Calculated properties

formula & functional & remark & result \\
\hline
CH2CCH* dissociation to CHCCH* + H* at the (211) surface of rhodium & harmonic transition-state theory on optB88-vdW//rev-vdW-DF2 & the same calculation in rev-vdW-DF2 missed its lab check on barriers & 200 °C forward rate constant, log10(k/s⁻¹) 7.9; 300 °C forward rate constant, log10(k/s⁻¹) 8.9; 400 °C forward rate constant, log10(k/s⁻¹) 9.5; log10 of the reverse rate constant in s⁻¹ at 300 °C, per site at unit coverages 6.7 \\
Al(CH3)F2* dissociation to Al(CH3)F* + F* at the (321) surface of molybdenum & harmonic transition-state theory on rev-vdW-DF2 & this method missed its lab check on barriers & 200 °C forward rate constant, log10(k/s⁻¹) 10.2; 300 °C forward rate constant, log10(k/s⁻¹) 10.8; 400 °C forward rate constant, log10(k/s⁻¹) 11.1; log10 of the reverse rate constant in s⁻¹ at 300 °C, per site at unit coverages 8.3; log10 of the reactive sticking probability at 300 °C 0.0 \\
the reaction TiBr4* + H* → TiBr3* + HBr* on Al-terminated Al3Ti(110) & harmonic transition-state theory on RPBE//rev-vdW-DF2 & the program warned about an electronic state; only an estimate, as no saddle converged & log10 of the site-normalized forward rate constant in s⁻¹ at unit coverages, 200 °C -0.2; log10 of the site-normalized forward rate constant in s⁻¹ at unit coverages, 300 °C 2.3; log10 of the site-normalized forward rate constant in s⁻¹ at unit coverages, 400 °C 4.1; log10 of the reverse rate constant in s⁻¹ at 300 °C, per site at unit coverages 11.0 \\
reaction CH2C* → CH2* + C* on Si-terminated hexagonal MoSi2(10-11) & harmonic transition-state theory on rev-vdW-DF2 & this method missed its lab check on barriers; no saddle was found on the path & 200 °C forward rate constant, log10(k/s⁻¹) -2.9; 300 °C forward rate constant, log10(k/s⁻¹) 0.0; 400 °C forward rate constant, log10(k/s⁻¹) 2.1; log10 of the reverse rate constant in s⁻¹ at 300 °C, per site at unit coverages 0.0 \\
splitting of CCHCHCHCC* into CHCHCHC* and C2* on the RuAl(100) surface with aluminum as the outermost layer & harmonic transition-state theory on rev-vdW-DF2 & this method missed its lab check on barriers & 200 °C forward rate constant, log10(k/s⁻¹) 4.9; 300 °C forward rate constant, log10(k/s⁻¹) 6.5; 400 °C forward rate constant, log10(k/s⁻¹) 7.6; log10 of the reverse rate constant in s⁻¹ at 300 °C, per site at unit coverages 10.2 \\
reaction CHCCHCCCH* + O* → CHCCCHCC* + OH* on the Ru(10-11) surface & harmonic transition-state theory on r²SCAN+rVV10//rev-vdW-DF2 & the same calculation in rev-vdW-DF2 missed its lab check on barriers & log10 of the site-normalized forward rate constant in s⁻¹ at unit coverages, 200 °C -3.4; log10 of the site-normalized forward rate constant in s⁻¹ at unit coverages, 300 °C -0.5; log10 of the site-normalized forward rate constant in s⁻¹ at unit coverages, 400 °C 1.6; log10 of the reverse rate constant in s⁻¹ at 300 °C, per site at unit coverages 2.8 \\
the reaction cyclo[CH2CH2CH2CH2CH2CH2CHCH]* → cyclo[CH2CH2CH2CHCH2CH2CHCH]* + H* on Si-terminated IrSi(011) (axes b < a < c) & harmonic transition-state theory on RPBE//rev-vdW-DF2 & - & 200 °C forward rate constant, log10(k/s⁻¹) -8.8; 300 °C forward rate constant, log10(k/s⁻¹) -5.1; 400 °C forward rate constant, log10(k/s⁻¹) -2.4; log10 of the reverse rate constant in s⁻¹ at 300 °C, per site at unit coverages -3.7; log10 of the reactive sticking probability at 300 °C -23.0 \\
Ti(NH3)I2* → Ti(NH2)I2* + H* on N/Ti-terminated TiN(100) & harmonic transition-state theory on r²SCAN+rVV10//rev-vdW-DF2 & the same calculation in rev-vdW-DF2 missed its lab check on barriers & 200 °C forward rate constant, log10(k/s⁻¹) 7.4; 300 °C forward rate constant, log10(k/s⁻¹) 8.2; 400 °C forward rate constant, log10(k/s⁻¹) 8.7; log10 of the reverse rate constant in s⁻¹ at 300 °C, per site at unit coverages 1.9 \\